Simulation summary

compound	symmetry	case	functional	remark	result
4H-SiC	-	Ti-vacancy pair (Ti<sub>Si</sub>–Vac<sub>Si</sub>), in its lowest form at each charge	HSE06	not checked against measurements	defect level E(-2/-3) − E<sub>v</sub>, hydrostatic strain with ΔV/V₀ = -1.5% 2.713 eV; defect level E(-2/-3) − E<sub>v</sub>, hydrostatic strain with ΔV/V₀ = +1.5% 2.698 eV; (-2/-3) charge transition level above the VBM at -2% biaxial strain in the (001) plane 2.836 eV; ε(-2/-3) − E<sub>VBM</sub> for the lowest-energy orientation under [100] uniaxial stress at -1% strain 2.668 eV; ε(-2/-3) − E<sub>VBM</sub> for the lowest-energy orientation under [100] uniaxial stress at +1% strain 2.631 eV
CuAl<sub>2</sub>	I4/mcm, #140	vacancy-assisted Sc migration, on Al's site, paired with a vacancy of Al, rich limits set by the pure elements or spontaneous vacancies, ignoring other compounds	r2SCAN	this method missed its lab check; an upper bound; diffusion in real samples may be far faster	diffusion activation energy at the equilibrium vacancy concentration under Cu-rich conditions 1.66 eV; diffusion activation energy at the equilibrium vacancy concentration under Al-rich conditions 1.90 eV
(2×1)-reconstructed Si(100) surface with each dimer atom capped by a single H	-	etch step (*Si)2(*SiH)Si• + SF6(g) → (*Si)2(*SiH)SiF + SF5(g) (the dangling bond taking F from SF6), 1.18 nm² cell	HSE06-D3(BJ)//r2SCAN+rVV10 with a ωB97M-V cluster correction	r2SCAN+rVV10 missed its lab check on barriers; semilocal DFT tends to lower or remove radicals' barriers	activation energy from the adsorbed state 0.73 eV; energy of the transition state with respect to the infinitely separated reactants 0.51 eV; backward activation energy E<sub>a</sub>,b (adsorbed products as reference) 2.21 eV; max(E<sub>later</sub> − E<sub>earlier</sub>) over all pairs of states on the reaction pathway, desorption included 0.73 eV
amorphous In-Ga-Zn oxide (In:Ga:Zn = 4:1:1)	-	O atom (neighbours Zn at 2.08 Å (which has 5 O), In at 2.10 Å (6 O), In at 2.14 Å (6 O), In at 2.30 Å (6 O)), defect-free, quenched sample 5, 1 eV broadening, energy scale calibrated to ZnO's measured peak	LAK with a full core hole on r2SCAN geometries	not checked against measurements; a learned potential made the glass	peak absorption cross section at the oxygen K edge (1st peak out of 2) 1.01 Mb; O K-edge XAS peak cross-section (peak 2 of 2) 0.67 Mb
amorphous mixed oxide of indium, gallium and zinc in the atomic proportions 3:2:1	-	O atom (bonded to 3 In and 1 Ga at 1.85 to 2.43 Å), defect-free, quenched sample 6	r2SCAN with semicore states	such values missed their lab check; a learned potential made the glass	C_Q(¹⁷O) -2.81 MHz
amorphous gallium zinc oxide with an atomic Ga:Zn ratio of 1:1	-	Zn atom (neighbours O at 1.95, 1.98, 1.98 and 2.13 Å; nearest metal Zn at 2.66 Å; 4.02 Å from the defect) at an O vacancy holding one H (charge 0; as H on metal; the missing O was bonded to 1 Ga and 3 Zn; nearest metals Zn at 1.9 Å, Zn at 2.1 Å, Ga at 2.1 Å, Zn at 3.0 Å and Ga at 3.3 Å)	LAK on r2SCAN geometries	a learned potential made the glass; the structure isn't a minimum in HSE06; it may ionize in a larger cell; this form is never the stable one in HSE06	s contribution to the local spin moment in the PAW sphere 0.016 electrons; p-electron spin moment of the atom within its PAW sphere 0.009 electrons; d contribution to the atomic spin moment inside the PAW sphere 0.007 electrons
wurtzite GaN	-	B-Mn pair (B<sub>Ga</sub>–Mn<sub>Ga</sub>), charge 0, spin 2, about C1 symmetry, nucleus: Mn with 4 N at 1.98 to 2.00 Å, part of the defect and with the most spin	r2SCAN on HSE06 geometries	transition-metal guests' couplings missed their lab check; the orbital term is left out, and may be large	⁵⁵Mn Fermi contact parameter -68.2 MHz; uniaxial hyperfine parameter b of manganese-55 (defined by A∥ = a + 2b) 16.0 MHz
B- and P-doped silica glass with B:P:Si = 3:2:14 (simulated as Si<sub>28</sub>B<sub>6</sub>P<sub>4</sub>O<sub>75</sub>)	-	reaction B-O + H2S → B-SH + H-O of one molecule with one B-O bond, at one 1.35 Å bond picked as typical, with the attacked B bonded to 3 O, and the leaving O to 1 B and 1 Si at an angle of 142° to the bond, in the product	r2SCAN+rVV10	the glass is a bond-switching model	d(B–O) between the attacked and leaving atoms 2.74 Å; distance between the attacked B and the S of the molecule 1.80 Å; distance between the attacking molecule's sulfur and the transferring hydrogen 3.87 Å; internuclear distance r from the migrating H to the leaving-group O 0.97 Å